Computed values

crystal, symmetry, system, theory, remark, result
ScTiN₂, R-3m, "neutral scandium-site vacancy, cell size N_atoms = 28", GGA-PBEsol, -, density of electronic states g(E) within roughly 0.4 eV on either side of the Fermi level 0.236 states/eV per atom
ordered In₂S₁.₅Te₁.₅, Cm, "2D slab, layer count 2", LDA, doubtful, VBM depth below vacuum 5.52 eV
sodium yttrium sulfide (NaYS₂), R-3m, "(11-20) surface plane, slab thickness = 4.0 Å", BLYP, -, calculated minimum vertical band gap 3.126 eV
W2S3Se, Cm, "sheet, 2 layers", HSE, -, calculated bandgap energy 1.84 eV
SnGe2C3, Imm2, -, GGA-PBE, -, calculated minimum vertical band gap 1.636 eV
BiSbSe₂Te, R-3m, "2D slab, layer count 2", PBE+D3(BJ), -, cleavage energy 0.43 J/m²
Ag₂In₂Te₃Se, Fmm2, -, GGA-PBEsol, -, ρ 5.981 g/cm^3; mean distance to the closest neighbouring atom 2.663 Å; lattice parameter a 8.827 Å; lattice parameter b 8.949 Å; c-axis length 12.75 Å; avg. distance from Te to its 4 NNs 2.775 Å
ordered Ge₀.₃Si₀.₇, Cm, -, GGA-PBE, -, lattice parameter a 6.808 Å; lattice parameter b 3.932 Å; c-axis length 16.18 Å
K₃ClI₂, P-3m1, "sulfur dopant on an iodine site, 1 out of 8", r²SCAN, doubtful, maximum site-projected spin moment 0.797 μB
WSiC₂, P3m1, "neutral carbon-site vacancy (next to 4 Si), 32-atom supercell, -0.5% in-plane biaxial strain, (0001)-oriented in the ordered crystal's frame", GGA-PBEsol, -, average outward displacement of the defect's nearest neighbors 0.209 Å; maximum displacement of a host atom from its unrelaxed position 0.618 Å
Ge₂Si, C2/m, -, HSE06@PBE, -, calculated bandgap energy 1.03 eV
YIn₃N₄, Pm-3m, "carbon dopant on a nitrogen site (next to 6 In), doped with 25% carbon", r²SCAN, -, density of electronic states g(E) within roughly 0.4 eV on either side of the Fermi level 0.343 states/eV per atom
NiCoB₂(001), P2₁/m, slab thickness = 5.3 Å, PET-OMat-S (machine-learned potential), -, surface energy σ 2.08 J/m²
Zn6S2Se3Te, P3m1, "As substituting for Se (site 1 of 3), 1 in 9", MACE-MPA-0+D3(BJ) (machine-learned potential), -, substitution energy E_sub 1.54 eV
rutile germania(110), P4₂/mnm, slab thickness = 15.7 Å, revPBE+D3(BJ), doubtful: it includes the strain energy of another functional's geometry, surface energy σ 1.36 J/m²
SnSi₅(010), Imm2, "slab thickness 11.9 Å, H-passivated", GGA-PBEsol, -, surface energy referenced to the bulk and molecular H₂ 0.185 J/m²